Simulation summary

[DD-RSH-CAM] InAl3S4 [P63mc]: calculated E_g = 2.48 eV